Simulation summary

formula  symmetry  theory  result
Ti4Os5Al  P4/mmm  r2SCAN  spin polarisation of the current, negative for the minority spin 0.00 %; lowest plasma frequency of any direction 3.04 eV; highest plasma frequency of any direction 4.85 eV; resistivity times mean free path 19.2 10⁻¹⁶ Ω m²; resistivity times mean free path, along the best axis 15.9 10⁻¹⁶ Ω m²; resistivity times mean free path, along the worst axis 32.1 10⁻¹⁶ Ω m²
Ta2Be  I4/mcm  r2SCAN  spin polarisation of the current, negative for the minority spin 0.00 %; lowest plasma frequency of any direction 3.83 eV; highest plasma frequency of any direction 4.82 eV; resistivity times mean free path 12.3 10⁻¹⁶ Ω m²; resistivity times mean free path, along the best axis 9.3 10⁻¹⁶ Ω m²; resistivity times mean free path, along the worst axis 14.6 10⁻¹⁶ Ω m²
In3Se2  R-3m  r2SCAN  spin polarisation of the current, negative for the minority spin 0.00 %; lowest plasma frequency of any direction 3.51 eV; highest plasma frequency of any direction 3.66 eV; resistivity times mean free path 29.5 10⁻¹⁶ Ω m²; resistivity times mean free path, along the best axis 28.2 10⁻¹⁶ Ω m²; resistivity times mean free path, along the worst axis 32.4 10⁻¹⁶ Ω m²
Hf2Se3  Cc  r2SCAN  spin polarisation of the current, negative for the minority spin 0.00 %; lowest plasma frequency of any direction 1.16 eV; highest plasma frequency of any direction 3.70 eV; resistivity times mean free path 23.8 10⁻¹⁶ Ω m²; resistivity times mean free path, along the best axis 16.6 10⁻¹⁶ Ω m²; resistivity times mean free path, along the worst axis 131.5 10⁻¹⁶ Ω m²
D024 ZrPt3  P63/mmc  r2SCAN  spin polarisation of the current, negative for the minority spin 0.00 %; lowest plasma frequency of any direction 1.96 eV; highest plasma frequency of any direction 2.61 eV; resistivity times mean free path 60.6 10⁻¹⁶ Ω m²; resistivity times mean free path, along the best axis 39.7 10⁻¹⁶ Ω m²; resistivity times mean free path, along the worst axis 82.2 10⁻¹⁶ Ω m²
Pd4Cu  I4/m  r2SCAN  spin polarisation of the current, negative for the minority spin 24 %; lowest plasma frequency of any direction 4.46 eV; highest plasma frequency of any direction 4.52 eV; resistivity times mean free path 11.1 10⁻¹⁶ Ω m²; resistivity times mean free path, along the best axis 10.5 10⁻¹⁶ Ω m²; resistivity times mean free path, along the worst axis 11.4 10⁻¹⁶ Ω m²
Nb2Se  C2/m  r2SCAN  spin polarisation of the current, negative for the minority spin 0.00 %; lowest plasma frequency of any direction 2.13 eV; highest plasma frequency of any direction 2.74 eV; resistivity times mean free path 26.2 10⁻¹⁶ Ω m²; resistivity times mean free path, along the best axis 21.9 10⁻¹⁶ Ω m²; resistivity times mean free path, along the worst axis 31.2 10⁻¹⁶ Ω m²
Sc2NiS  Cmcm  r2SCAN  spin polarisation of the current, negative for the minority spin 0.00 %; lowest plasma frequency of any direction 1.54 eV; highest plasma frequency of any direction 4.01 eV; resistivity times mean free path 15.4 10⁻¹⁶ Ω m²; resistivity times mean free path, along the best axis 11.2 10⁻¹⁶ Ω m²; resistivity times mean free path, along the worst axis 54.7 10⁻¹⁶ Ω m²
Pd4Si  Cmmm  r2SCAN  spin polarisation of the current, negative for the minority spin 0.00 %; lowest plasma frequency of any direction 4.62 eV; highest plasma frequency of any direction 6.08 eV; resistivity times mean free path 12.1 10⁻¹⁶ Ω m²; resistivity times mean free path, along the best axis 10.0 10⁻¹⁶ Ω m²; resistivity times mean free path, along the worst axis 16.7 10⁻¹⁶ Ω m²
Y2IrGa3  P63/mmc  r2SCAN  spin polarisation of the current, negative for the minority spin 0.00 %; lowest plasma frequency of any direction 2.49 eV; highest plasma frequency of any direction 3.12 eV; resistivity times mean free path 31.1 10⁻¹⁶ Ω m²; resistivity times mean free path, along the best axis 20.6 10⁻¹⁶ Ω m²; resistivity times mean free path, along the worst axis 41.6 10⁻¹⁶ Ω m²
MoAlSi  P3212  r2SCAN  spin polarisation of the current, negative for the minority spin 0.00 %; lowest plasma frequency of any direction 2.43 eV; highest plasma frequency of any direction 3.84 eV; resistivity times mean free path 18.0 10⁻¹⁶ Ω m²; resistivity times mean free path, along the best axis 11.9 10⁻¹⁶ Ω m²; resistivity times mean free path, along the worst axis 24.3 10⁻¹⁶ Ω m²
WC-type hafnium monosulfide  -  r2SCAN  spin polarisation of the current, negative for the minority spin 0.00 %; lowest plasma frequency of any direction 0.93 eV; highest plasma frequency of any direction 1.19 eV; resistivity times mean free path 202.2 10⁻¹⁶ Ω m²; resistivity times mean free path, along the best axis 180.0 10⁻¹⁶ Ω m²; resistivity times mean free path, along the worst axis 215.4 10⁻¹⁶ Ω m²
CsBa2Bi2O7  I4/mmm  r2SCAN  spin polarisation of the current, negative for the minority spin 0.00 %; lowest plasma frequency of any direction 0.41 eV; highest plasma frequency of any direction 2.65 eV; resistivity times mean free path 64.2 10⁻¹⁶ Ω m²; resistivity times mean free path, along the best axis 44.7 10⁻¹⁶ Ω m²; resistivity times mean free path, along the worst axis 517.8 10⁻¹⁶ Ω m²
Au5CdAl2  Immm  r2SCAN  spin polarisation of the current, negative for the minority spin 0.00 %; lowest plasma frequency of any direction 6.35 eV; highest plasma frequency of any direction 7.05 eV; resistivity times mean free path 11.8 10⁻¹⁶ Ω m²; resistivity times mean free path, along the best axis 10.6 10⁻¹⁶ Ω m²; resistivity times mean free path, along the worst axis 13.8 10⁻¹⁶ Ω m²
GaSn2Bi  I-42d  r2SCAN  spin polarisation of the current, negative for the minority spin 0.00 %; lowest plasma frequency of any direction 1.46 eV; highest plasma frequency of any direction 1.48 eV; resistivity times mean free path 133.4 10⁻¹⁶ Ω m²; resistivity times mean free path, along the best axis 132.2 10⁻¹⁶ Ω m²; resistivity times mean free path, along the worst axis 135.9 10⁻¹⁶ Ω m²
TaCo5  Cmmm  r2SCAN+rVV10  spin polarisation of the current, negative for the minority spin 3 %; root-mean-square Fermi velocity 3.51 10⁵ m/s; lowest plasma frequency of any direction 2.84 eV; resistivity times mean free path 12.7 10⁻¹⁶ Ω m²; resistivity times mean free path, along the best axis 9.4 10⁻¹⁶ Ω m²; resistivity times mean free path, along the worst axis 25.8 10⁻¹⁶ Ω m²
Ti4Ni3  R-3  r2SCAN  spin polarisation of the current, negative for the minority spin 0.00 %; lowest plasma frequency of any direction 1.66 eV; highest plasma frequency of any direction 2.72 eV; resistivity times mean free path 20.7 10⁻¹⁶ Ω m²; resistivity times mean free path, along the best axis 12.2 10⁻¹⁶ Ω m²; resistivity times mean free path, along the worst axis 31.6 10⁻¹⁶ Ω m²
Sc3SnN  Pm-3m  r2SCAN  spin polarisation of the current, negative for the minority spin 0.00 %; lowest plasma frequency of any direction 3.71 eV; highest plasma frequency of any direction 3.71 eV; resistivity times mean free path 14.4 10⁻¹⁶ Ω m²; resistivity times mean free path, along the best axis 14.4 10⁻¹⁶ Ω m²; resistivity times mean free path, along the worst axis 14.4 10⁻¹⁶ Ω m²
SrCu5P3  Cmcm  r2SCAN  spin polarisation of the current, negative for the minority spin 0.00 %; lowest plasma frequency of any direction 2.21 eV; highest plasma frequency of any direction 4.32 eV; resistivity times mean free path 19.9 10⁻¹⁶ Ω m²; resistivity times mean free path, along the best axis 12.7 10⁻¹⁶ Ω m²; resistivity times mean free path, along the worst axis 41.7 10⁻¹⁶ Ω m²
Pt2Al3  P-3m1  r2SCAN  spin polarisation of the current, negative for the minority spin 0.00 %; lowest plasma frequency of any direction 4.29 eV; highest plasma frequency of any direction 6.06 eV; resistivity times mean free path 17.3 10⁻¹⁶ Ω m²; resistivity times mean free path, along the best axis 14.4 10⁻¹⁶ Ω m²; resistivity times mean free path, along the worst axis 28.8 10⁻¹⁶ Ω m²
SrCo2Ge2  I4/mmm  r2SCAN+rVV10  spin polarisation of the current, negative for the minority spin 0.00 %; root-mean-square Fermi velocity 4.82 10⁵ m/s; lowest plasma frequency of any direction 2.99 eV; resistivity times mean free path 21.7 10⁻¹⁶ Ω m²; resistivity times mean free path, along the best axis 17.2 10⁻¹⁶ Ω m²; resistivity times mean free path, along the worst axis 24.9 10⁻¹⁶ Ω m²
ScHf4N4  I4/m  r2SCAN  spin polarisation of the current, negative for the minority spin 0.00 %; lowest plasma frequency of any direction 3.79 eV; highest plasma frequency of any direction 4.73 eV; resistivity times mean free path 16.1 10⁻¹⁶ Ω m²; resistivity times mean free path, along the best axis 13.7 10⁻¹⁶ Ω m²; resistivity times mean free path, along the worst axis 17.6 10⁻¹⁶ Ω m²
In2Sn3Bi2  Pnnm  r2SCAN+rVV10  spin polarisation of the current, negative for the minority spin 0.00 %; root-mean-square Fermi velocity 7.83 10⁵ m/s; lowest plasma frequency of any direction 4.03 eV; resistivity times mean free path 15.9 10⁻¹⁶ Ω m²; resistivity times mean free path, along the best axis 11.2 10⁻¹⁶ Ω m²; resistivity times mean free path, along the worst axis 23.0 10⁻¹⁶ Ω m²
Sr2Ir2Ge  Immm  r2SCAN  spin polarisation of the current, negative for the minority spin 0.00 %; lowest plasma frequency of any direction 1.88 eV; highest plasma frequency of any direction 5.13 eV; resistivity times mean free path 15.6 10⁻¹⁶ Ω m²; resistivity times mean free path, along the best axis 10.4 10⁻¹⁶ Ω m²; resistivity times mean free path, along the worst axis 58.5 10⁻¹⁶ Ω m²